Calculated properties

Formula	System	Theory	Remark	Zinc-67 quadrupolar coupling C_Q [MHz]
a-InGaZnO4 model prepared by cooling at 3 K/ps	Zn atom (bonded to 4 O at 1.91 to 2.02 Å), undefected host, quenched structure no. 2	HSE06 on r2SCAN geometries	such values missed their lab check; a learned potential made the glass	-20.5